Simulation summary

## titanium disilicide (Cmcm, #63), vacancy-mediated migration of palladium, on the Si site, paired with a V_Si, axes a < c < b, rich limits from the pure elements or spontaneous vacancy formation, competing phases ignored
PBEsol on r2SCAN geometries results
remark: the same calculation in r2SCAN missed its lab check; diffusion in real samples may be far faster
diffusion activation energy at the equilibrium vacancy concentration under Ti-rich conditions: 1.48 eV
diffusion activation energy at the equilibrium vacancy concentration under Si-rich conditions: 2.49 eV

## Nb4N3 (I4/mmm, #139), vacancy-mediated migration of gold, Nb-substitutional, in a pair with V_Nb, rich limits at Δμi = 0 or zero vacancy formation energy, whichever is reached first, without other compounds
optB86b-vdW on r2SCAN geometries results
remark: the same calculation in r2SCAN missed its lab check; diffusion in real samples may be far faster
diffusion activation energy at the equilibrium vacancy concentration under Nb-rich conditions: 5.10 eV
diffusion activation energy at the equilibrium vacancy concentration under N-rich conditions: 3.09 eV